Calculated properties

Crystal, Symmetry, System, Functional, Remark, Result
Mg2Ni3Ga, "R-3m, No. 166", "(0001) surface, a half-occupied layer of Ga termination above Mg", r²SCAN, -, work function 3.74 eV
Y2TeSe2, "Immm, No. 71", nitrogen incorporated on the selenium sublattice, r²SCAN+rVV10 with HSE06 band edges, further charges may be stable, emission width at 300 K (electron capture at charge 0) 0.34 eV